Simulation summary

Calculations on a (11-20)-oriented surface of trigonal NaLiCuF6 (#149) (10.1 Å thin film) with PBEsol (remark: doubtful: this method may have relaxed the cell to another structure than the given one) yield a surface energy γ of 0.49 J/m^2. With optB88-vdW, we obtain for a (110)-oriented surface of tetragonal TaCu2Al (#123) (6.1 Å thin film) (remark: doubtful: it includes the strain energy of another functional's geometry) a surface energy γ of 2.04 J/m^2. With HSE06, we obtain for a (10-10)-oriented surface of trigonal Co2AlSi2 (#164) (6.7 Å thin film) (remark: doubtful: it includes the strain energy of another functional's geometry) a surface energy γ of 2.49 J/m^2. Calculations on a (100)-oriented surface of tetragonal BaRh2Zn2 (#139) (4.5 Å thin film) with PBEsol yield a surface energy γ of 1.01 J/m^2. Calculations on a (11-20)-oriented surface of NiAs-type CoSb (3.8 Å thin film) with HSE06 (remark: doubtful: it includes the strain energy of another functional's geometry) yield a surface energy γ of 0.59 J/m^2. With BLYP, we obtain for a (100)-oriented surface of tetragonal ordered Mg0.8Zn0.2Se (#119) (8.3 Å thin film) (remark: doubtful: it includes the strain energy of another functional's geometry) a surface energy γ of 0.38 J/m^2. Calculations on a (100)-oriented surface of monoclinic ordered InGaS1.5Se1.5 (#5) (14.3 Å thin film) with HSE06 (remark: doubtful: it includes the strain energy of another functional's geometry) yield a surface energy γ of 0.27 J/m^2. With r²SCAN, we obtain for a (10-11)-oriented surface of rhombohedral PdAu2 (#166) (3.7 Å thin film) a surface energy γ of 1.37 J/m^2. Calculations on the (100) surface of In5GaP6 (C2) (6.2 Å film) with r²SCAN yield a surface energy γ of 0.79 J/m^2. Calculations on a (001)-oriented surface of tetragonal Sc8Ta (#139) (4.5 Å thin film) with HSE03 (remark: doubtful: it includes the strain energy of another functional's geometry) yield a surface energy γ of 1.15 J/m^2. With HSE06, we obtain for a (001)-oriented surface of cubic Nb4InTe4Se4 (#216) (5.5 Å thin film) (remark: doubtful: it includes the strain energy of another functional's geometry) a surface energy γ of 0.30 J/m^2. With SevenNet-l3i5 (machine-learned potential), we obtain for a (001)-oriented surface of tetragonal Ta4NbGe3 (#140) (11.4 Å thin film) a surface energy γ of 1.65 J/m^2. Calculations on a (010)-oriented surface of orthorhombic WVO4 (#60) (16.6 Å thin film) with PBEsol (remark: not the ground state) yield a surface energy γ of 1.62 J/m^2. With r²SCAN, we obtain for the (110) surface of TaCoAl2 (P4/mmm) (12.0 Å film) a surface energy γ of 2.15 J/m^2. Calculations on the (100) surface of Ba2Sc2Sb2P (I4/mmm) (4.9 Å film) with HSE06 (remark: doubtful: it includes the strain energy of another functional's geometry) yield a surface energy γ of 0.60 J/m^2. Calculations on the (010) surface of TiTaMo4 (Cmmm) (19.1 Å film) with r2SCAN+SOC (remark: doubtful: it includes the strain energy of another functional's geometry) yield a surface energy γ of 4.05 J/m^2. Calculations on a (110)-oriented surface of tetragonal AuAg5 (#123) (6.1 Å thin film) with HSE06 (remark: doubtful: it includes the strain energy of another functional's geometry) yield a surface energy γ of 0.86 J/m^2. Calculations on a (101)-oriented surface of tetragonal Sr2Sb2Te (#139) (4.2 Å thin film) with MS0 (remark: doubtful: it includes the strain energy of another functional's geometry) yield a surface energy γ of 0.38 J/m^2. With r2SCAN+SOC, we obtain for a (11-20)-oriented surface of rhombohedral TiTaZnC (#160) (9.2 Å thin film) (remark: doubtful: it includes the strain energy of another functional's geometry) a surface energy γ of 2.32 J/m^2. Calculations on a (100)-oriented surface of monoclinic Mo2Sb3 (#12) (11.8 Å thin film) with HSE06 (remark: doubtful: it includes the strain energy of another functional's geometry) yield a surface energy γ of 0.72 J/m^2. Calculations on a (100)-oriented surface of monoclinic Zr3Cr2N5 (#12) (13.1 Å thin film) with HSE06 (remark: doubtful: it includes the strain energy of another functional's geometry) yield a surface energy γ of 1.75 J/m^2. With r²SCAN, we obtain for a (10-11)-oriented surface of hexagonal LaC8 (#191) (12.7 Å thin film) a surface energy γ of 1.43 J/m^2. Calculations on a (100)-oriented surface of orthorhombic La3Al2Sn2 (#71) (6.6 Å thin film) with HSEsol (remark: doubtful: it includes the strain energy of another functional's geometry) yield a surface energy γ of 1.16 J/m^2. Calculations on a (11-20)-oriented surface of trigonal Pb2SnS2Se (#164) (8.4 Å thin film) with HISS (remark: doubtful: it includes the strain energy of another functional's geometry) yield a surface energy γ of 0.14 J/m^2.